Calculated properties

amorphous Al2O3 with 7.2 OH/nm², MoO2Cl2 adsorbed on a full inhibitor layer of pinacolborane (bound by HBpin + H* → BC6H12O2* + H2; 2.7 per nm²), less one molecule per cell,, 1.11 nm² surface unit cell by rev-vdW-DF2//r2SCAN+rVV10 (remark: not checked against measurements; includes a rearrangement of the surface; one patch of a glass that a learned potential made; the slab has a lower form) → molecular E_ads, negative for exothermic adsorption -1.15 eV
clean TiN(100) surface, reaction [C6H6N]* + AlHMe2 → Me* + [C6H6N]AlHMe* (AlHMe2 = hydridodimethylaluminium) at a full inhibitor layer of aniline (bound by aniline → C6H6N* + ½ H2; 4.5 per nm²), less one molecule per cell,, 10 Pa gas pressure, 1.78 nm² cell by transition-state theory on r2SCAN+rVV10 (remark: not checked against measurements; a lower path may exist; from a constrained structure, not a true saddle; in the adsorbed product the ligand only bridges to the surface; its electronic state is in doubt; the product can fall back, so it assumes a further step that takes 1 s; the top may be a constrained point on the way into the layer; the top of the way in, as none of the reaction's own was located; with estimated vibrations) → log10(net TOF / s⁻¹) at 150 °C, without competing reactions -6.3, log10(net TOF / s⁻¹) at 250 °C, without competing reactions -4.8, log10(net TOF / s⁻¹) at 350 °C, without competing reactions -4.2
amorphous HfO2 with 6.7 F per nm², bis(ethylcyclopentadienyl)ruthenium adsorbed on a full inhibitor layer of aniline (bound by aniline → aniline*; 3.3 per nm²), less one molecule per cell,, 1.19 nm² cell, gas at 10 Pa by transition-state theory on r2SCAN+rVV10 (remark: not checked against measurements; one patch of a glass that a learned potential made; the slab has a lower form; with estimated vibrations) → log10 of the equilibrium fractional coverage by the intact molecule at 250 °C, ignoring reactions -4.6
TiN(111) bearing a full monolayer of O on the next N sites, one third of them capped with H, vs. amorphous SiO2 at 4.1 OH/nm², initial uptake of dicarbonyl(cyclopentadienyl)cobalt with no inhibitor, precursor pressure of 10 Pa by transition-state theory on optB88-vdW//r2SCAN+rVV10 (no better than guessing on published processes) (remark: r2SCAN+rVV10 missed its lab check on sticking probabilities; first steps on ideal surfaces, not a film's selectivity; one patch of a glass that a learned potential made; the slab has a lower form; this approach missed its lab check on selectivity; uptake on SiO2 may be too low; uptake on oxidised TiN is rough) → base-10 logarithm of the oxidized-TiN-to-SiO2 uptake rate ratio at 150 °C 6.1, base-10 logarithm of the oxidized-TiN-to-SiO2 uptake rate ratio at 250 °C 6.1, base-10 logarithm of the oxidized-TiN-to-SiO2 uptake rate ratio at 350 °C 5.9
bare cubic TaN(100), distorted versus amorphous SiO2 with 4.1 OH per nm², initial uptake of tetraisopropoxohafnium with no inhibitor, precursor pressure of 10 Pa by transition-state theory on optB88-vdW//r2SCAN+rVV10 (no better than guessing on published processes) (remark: r2SCAN+rVV10 missed its lab check on sticking probabilities; first steps on ideal surfaces, not a film's selectivity; one patch of a glass that a learned potential made; the slab has a lower form; this approach missed its lab check on selectivity; uptake on TaN(100) may be too high) → log10 of the uptake rate on TaN(100) over that on SiO2 at 150 °C 0.0, log10 of the uptake rate on TaN(100) over that on SiO2 at 250 °C 0.0, log10 of the uptake rate on TaN(100) over that on SiO2 at 350 °C 0.0
disordered RuO2 layer on Ru(0001), with 3.8 OH per nm² (a model of ruthenium's native oxide), reaction Ru(tmm)(CO)3 → Ru(tmm)(CO)2* + CO (Ru(tmm)(CO)3 = tricarbonyl(trimethylenemethane)ruthenium) at a full inhibitor layer of acetylacetone (enol) (bound by Hacac + OH* → C5H7O2* + H2O; 2.5 per nm²), less one molecule per cell,, 1.57 nm² cell by r2SCAN+rVV10 (remark: not checked against measurements; one patch of a glass that a learned potential made; other bonds change too) → ΔE, separated reactants → separated products 0.22 eV
bare Cu(111), reaction [C2H3O2]* + Hf(OiPr)4 → OiPr* + [C2H3O2]Hf(OiPr)3* (Hf(OiPr)4 = tetraisopropoxohafnium) at a full inhibitor layer of acetic acid (bound by AcOH → C2H3O2* + ½ H2; 6.7 per nm²), 1.48 nm² cell, gas at 10 Pa by transition-state theory on r2SCAN+rVV10 (remark: not checked against measurements; a lower path may exist; a product has no bond to the surface, and might desorb; with estimated vibrations) → log10(net TOF / s⁻¹) at 150 °C, without competing reactions -25.4, log10(net TOF / s⁻¹) at 250 °C, without competing reactions -21.4, log10(net TOF / s⁻¹) at 350 °C, without competing reactions -18.6
amorphous SiO2 with 4.1 OH/nm², reaction O-[C6H15Si]* + HfCl4 → O-HfCl3* + [C6H15Si]Cl at a full inhibitor layer of (tert-butyl)(dimethylamino)dimethylsilane (bound by SiMe2(tBu)(NMe2) + H* → SiC6H15* + C2H7N; 2.1 per nm²), 1.45 nm² surface unit cell by r2SCAN+rVV10 (remark: one patch of a glass that a learned potential made; the slab has a lower form) → Bader charge of the reacting O atom at the transition state -1.56 e, Bader charge of the reacting Si atom at the transition state 2.76 e, Bader charge of the reacting Hf atom at the transition state 2.54 e, Bader charge of the reacting Cl atom at the transition state -0.65 e
model of the native oxide film on cobalt, wurtzite CoO(0001) with bridging OH at a surface density of 5.7 nm⁻², reaction MoCl5 → MoCl4* + Cl* at a full inhibitor layer of butylphosphonic acid (bound by BuPO3H2 → PC4H10O3* + H*; 2.8 per nm²), less one molecule per cell,, 10 Pa gas pressure, 1.40 nm² cell by transition-state theory on rev-vdW-DF2//r2SCAN+rVV10 (remark: not checked against measurements; from a constrained structure, not a true saddle; its electronic state is in doubt; this method nearly closes the oxide's gap; with estimated vibrations) → Arrhenius activation energy at 400 °C, relative to the adsorbed state 0.13 eV, log10 of the rate constant from the adsorbed state in s⁻¹ at 400 °C 12.2, log10 of forward reaction events per site per second at 400 °C, disregarding the reverse reaction 4.1
amorphous Si2N2O surface terminated with 1.7 NH2, 3.4 OH and 3.4 NH groups per nm², reaction N-H* + Hf(OtBu)4 → N-Hf(OtBu)3* + tBuOH (Hf(OtBu)4 = tetrakis(tert-butoxo)hafnium), 1.18 nm² surface unit cell by ωB97M-V//r2SCAN+rVV10 (remark: not checked against measurements; its edge-sharing tetrahedra may be unusually reactive; one patch of a glass that a learned potential made; the slab has a lower form) → E(adsorbed products) − E(separated reactants) -1.27 eV, ΔE, separated reactants → separated products -0.19 eV, ΔE, separated reactants → separated products, annealed surface -0.47 eV, gaseous product desorption energy 1.08 eV
bare tungsten(110), (cyclopentadienyl)tris(dimethylamido)zirconium adsorbed on a full inhibitor layer of butanethiol (bound by BuSH → C4H9S* + ½ H2; 6.1 per nm²), 1.48 nm² surface unit cell by rev-vdW-DF2//r2SCAN+rVV10 (remark: not checked against measurements) → molecular E_ads, negative for exothermic adsorption -0.45 eV
amorphous Si3N4 with 4.3 NH2 and 4.3 NH per nm², reaction [C8H17O3P]H* + Ru(EtCp)2 → [C8H17O3P]Ru(EtCp)* + EtCpH (Ru(EtCp)2 = bis(ethylcyclopentadienyl)ruthenium) at a full inhibitor layer of octylphosphonic acid (bound by OctPO3H2 + NH2* → PC8H18O3* + NH3; 4.3 per nm²), less one molecule per cell,, 1.16 nm² cell, gas at 10 Pa by transition-state theory on rev-vdW-DF2//r2SCAN+rVV10 (remark: not checked against measurements; from a constrained structure, not a true saddle; its edge-sharing tetrahedra may be unusually reactive; one patch of a glass that a learned potential made; the reference layer relaxed to a lower form; the slab has a lower form; with estimated vibrations) → Arrhenius activation energy at 250 °C, relative to the adsorbed state 1.80 eV, log10 of the rate constant from the adsorbed state in s⁻¹ at 250 °C -4.4, log10(k_−1/s⁻¹) for the reverse step at 250 °C 11.2, log10 of forward reaction events per site per second at 250 °C, disregarding the reverse reaction -14.3
bare ruthenium(0001), RuO4 adsorbed on a full inhibitor layer of benzenethiol (bound by PhSH → C6H5S* + ½ H2; 1.9 per nm²), less one molecule per cell,, 1.57 nm² surface unit cell by r2SCAN+rVV10 → shortest O–Ru distance between the molecule and the surface (O in the molecule, Ru in the surface) 1.95 Å, precursor Ru height relative to the top of the undisturbed layer (highest heavy atom) 0.6 Å, net Bader charge of the adsorbed molecule -1.42 e
Ge(100)-(2×1), with one H on each dimer atom, reaction Ge-H* + HfCl4 → Ge-Cl* + HfHCl3, 1.28 nm² cell, gas at 10 Pa by transition-state theory on rev-vdW-DF2//r2SCAN+rVV10 (remark: this method missed its lab check on sticking probabilities) → log10(net TOF / s⁻¹) at 150 °C, without competing reactions -9.3, log10(net TOF / s⁻¹) at 250 °C, without competing reactions -7.0, log10(net TOF / s⁻¹) at 350 °C, without competing reactions -5.8, log10(net TOF / s⁻¹) at 450 °C, without competing reactions -5.0
bare cobalt(0001), MoCl5 adsorbed on a full inhibitor layer of butanal (bound by butanal → C4H7O* + ½ H2; 6.1 per nm²), 10 Pa gas pressure, 1.47 nm² cell by transition-state theory on rev-vdW-DF2//r2SCAN+rVV10 (remark: not checked against measurements; the adsorbed precursor is ionized, so this holds only at about one per cell; with estimated vibrations) → log10 of the equilibrium fractional coverage by the intact molecule at 400 °C, ignoring reactions -7.4
amorphous InGaZnO4 with 6.9 OH/nm², reaction O-H* + Ru(PhEt)(Et-chd) → O-Ru(PhEt)(Et-chd·H)* (Ru(PhEt)(Et-chd) = (1-ethyl-1,4-cyclohexadiene)(ethylbenzene)ruthenium), 1.16 nm² surface unit cell by r2SCAN+rVV10 (remark: one patch of a glass that a learned potential made; the slab has a lower form) → product-state length of the newly formed H–C bond 1.09 Å, product-state length of the newly formed Ru–O bond 2.12 Å
bare iridium(111), tricarbonyl(trimethylenemethane)ruthenium adsorbed on a full inhibitor layer of aniline (bound by aniline → aniline*; 1.3 per nm²), 10 Pa gas pressure, 1.59 nm² cell by transition-state theory on r2SCAN+rVV10 (remark: not checked against measurements; with estimated vibrations) → log10 of the equilibrium fractional coverage by the intact molecule at 250 °C, ignoring reactions -4.5
amorphous MoO3 with 4.1 OH per nm² (a model of molybdenum's native oxide), reaction Ru(tmm)(CO)3 → Ru(tmm)(CO)2* + CO (Ru(tmm)(CO)3 = tricarbonyl(trimethylenemethane)ruthenium) at a full inhibitor layer of bis(dimethylamino)dimethylsilane (bound by SiMe2(NMe2)2 + H* → SiC4H12N* + C2H7N; 2.0 per nm²), 1.46 nm² cell, gas at 10 Pa by transition-state theory on optB88-vdW//r2SCAN+rVV10 (remark: not checked against measurements; a structure isn't fully relaxed; from a constrained structure, not a true saddle; one patch of a glass that a learned potential made; with estimated vibrations) → log10 of the rate constant from the adsorbed state in s⁻¹ at 250 °C -3.7
bare platinum(111), reaction MoCl5 → MoCl4* + Cl* at a full inhibitor layer of butylphosphonic acid (bound by BuPO3H2 → PC4H10O3* + ½ H2; 4.8 per nm²), less one molecule per cell,, 10 Pa gas pressure, 1.67 nm² cell by transition-state theory on r2SCAN+rVV10 (remark: not checked against measurements; the reference layer relaxed to a lower form; with estimated vibrations) → Arrhenius activation energy at 400 °C, relative to the adsorbed state 0.73 eV, log10 of the prefactor of the reaction from the adsorbed state in s⁻¹ at 400 °C 13.2, log10 of the rate constant from the adsorbed state in s⁻¹ at 400 °C 7.7, log10(k_−1/s⁻¹) for the reverse step at 400 °C 6.2, log10 of forward reaction events per site per second at 400 °C, disregarding the reverse reaction 4.1
hydroxylated m-ZrO2(-111) surface (4.5 bridging OH/nm²), reaction Si(nPr)(OMe)3 → Si(nPr)(OMe)2* + OMe* (with one of the surface's OH pulled off it and onto the Si; Si(nPr)(OMe)3 = trimethoxy(propyl)silane), 1.33 nm² surface unit cell by ωB97M-V//r2SCAN+rVV10 (remark: r2SCAN+rVV10 missed its lab check on barriers; a higher saddle may lie on the way) → ETS relative to the separated reactants -1.78 eV
rutile SnO2(110), hydroxylated (terminal OH: 4.7 nm⁻², bridging OH: 4.7 nm⁻²), HfCl4 adsorbed on a full inhibitor layer of (dimethylamino)trimethylsilane (bound by SiMe3(NMe2) + H* → SiC3H9* + C2H7N; 2.3 per nm²), 1.29 nm² surface unit cell by HSE06-D3(BJ)//r2SCAN+rVV10 (remark: not checked against measurements; sensitive to the slab's thickness) → molecular E_ads, negative for exothermic adsorption -0.42 eV
bare cubic TaN(100), distorted, MoCl5 adsorbed on a full inhibitor layer of bis(dimethylamino)dimethylsilane (bound by SiMe2(NMe2)2 → SiC4H12N* + C2H6N*; 1.3 per nm²), 10 Pa gas pressure, 1.54 nm² cell by transition-state theory on rev-vdW-DF2//r2SCAN+rVV10 (remark: not checked against measurements; its electronic state is in doubt; the ideal slab's distortion is peculiar to this cell; with estimated vibrations) → log10 of the equilibrium fractional coverage by the intact molecule at 400 °C, ignoring reactions 0.0
amorphous TiO2 with 4.1 OH/nm², reaction Ru(C6H6)(chd) → Ru(C6H6)* + chd (Ru(C6H6)(chd) = (benzene)(1,3-cyclohexadiene)ruthenium), 10 Pa gas pressure, 1.46 nm² cell by transition-state theory on HSE06-D3(BJ)//r2SCAN+rVV10 (remark: r2SCAN+rVV10 missed its lab check on sticking probabilities; a higher saddle may lie on the way; a lower path may exist; an upper limit; its electronic state is in doubt; one patch of a glass that a learned potential made) → log10 of the rate constant from the adsorbed state in s⁻¹ at 250 °C -1.5
Cu2O(100) with 5.6 bridging OH per nm² (a model of copper's native oxide), carrying the product of Mo(cht)(CO)3 → Mo(cht)(CO)2* + CO, reaction Mo(cht)(CO)2* + H2 → Mo(cht)(CO)2(H2) (which leaves the surface), 1.43 nm² surface unit cell by r2SCAN+rVV10 (remark: not checked against measurements; the reference surface relaxed to a lower form) → surface reaction barrier starting from the adsorbed state 0.88 eV, ETS relative to the separated reactants 0.78 eV, E(adsorbed products) − E(separated reactants) 0.33 eV, ΔE, separated reactants → separated products 1.12 eV, gaseous product desorption energy 0.79 eV
Si0.5Ge0.5(100)-(2×1) surface with one H per dimer atom versus an amorphous SiO2 surface with 4.1 OH per nm², initial uptake of (tert-butyl)phosphine with no inhibitor, precursor pressure of 10 Pa by transition-state theory on HSE06-D3(BJ)//r2SCAN+rVV10 (no better than guessing on published processes) (remark: r2SCAN+rVV10 missed its lab check on sticking probabilities; first steps on ideal surfaces, not a film's selectivity; one patch of a glass that a learned potential made; the limits are for a further step that takes 1 s or no time; the slab has a lower form; this approach missed its lab check on selectivity; uptake on SiO2 may be too low) → lower bound on log10 S at 400 °C (S being the uptake rate on H-terminated SiGe divided by that on SiO2) 4.4, lower bound on log10 S at 500 °C (S being the uptake rate on H-terminated SiGe divided by that on SiO2) 3.4, lower bound on log10 S at 600 °C (S being the uptake rate on H-terminated SiGe divided by that on SiO2) 3.1, upper bound of the log10 uptake rate on hydrogen-terminated SiGe relative to SiO2 at 400 °C 12.9, upper bound of the log10 uptake rate on hydrogen-terminated SiGe relative to SiO2 at 500 °C 11.4, upper bound of the log10 uptake rate on hydrogen-terminated SiGe relative to SiO2 at 600 °C 10.2
bare molybdenum(110), MoO2Cl2 adsorbed on a full inhibitor layer of butyltrihydroxysilane (bound by Si(nBu)(OH)3 → SiC4H11O3* + ½ H2; 5.2 per nm²), 10 Pa gas pressure, 1.54 nm² cell by transition-state theory on rev-vdW-DF2//r2SCAN+rVV10 (remark: not checked against measurements; the adsorbed precursor is ionized, so this holds only at about one per cell; the reference layer relaxed to a lower form; with estimated vibrations) → log10 of the equilibrium fractional coverage by the intact molecule at 400 °C, ignoring reactions -7.2
Si0.5Ge0.5(100) with Si–Ge dimers each carrying OH on the Si and H on the Ge, the OH alternating sides along the row, tetrakis(dimethylamido)hafnium adsorbed on a full inhibitor layer of (dimethylamino)trimethylsilane (bound by SiMe3(NMe2) + H* → SiC3H9* + C2H7N; 3.3 per nm²), 1.22 nm² surface unit cell by ωB97M-V//r2SCAN+rVV10 (remark: not checked against measurements; one random arrangement of the alloy) → molecular E_ads, negative for exothermic adsorption -0.71 eV
pristine Si–Co–Si trilayer-terminated CoSi2(111), reaction Hf(NMe2)4 → C8H23HfN4* + H* (by C-H scission; Hf(NMe2)4 = tetrakis(dimethylamido)hafnium) at a full inhibitor layer of aniline (bound by aniline → C6H6N* + H*; 3.6 per nm²), 10 Pa gas pressure, 1.10 nm² cell by transition-state theory on rev-vdW-DF2//r2SCAN+rVV10 (remark: not checked against measurements; from a constrained structure, not a true saddle; with estimated vibrations) → log10 of the rate constant from the adsorbed state in s⁻¹ at 250 °C -31.2